bare, distorted (100) surface of cubic TaN, surface Ta atom (bonded to 5 N and H; 0.7 Å below the adsorbate-free surface's top heavy atom) beside intact adsorbed Sn(NMe2)4, coverage 0.65 per nm² / PBEsol ΔSCF on r2SCAN+rVV10 geometries (remark: its lab check passed, but had no case like this; the thin slab distorts; the surface is metastable, as it has a lower form; the slab is probably too thin, so it may be 0.4 eV off; its calibration, in a metal, may not carry over; at best metastable, as a reacted form is lower) / BE(Ta 4f7/2) relative to the Fermi edge with single-line experimental calibration: 23.60 eV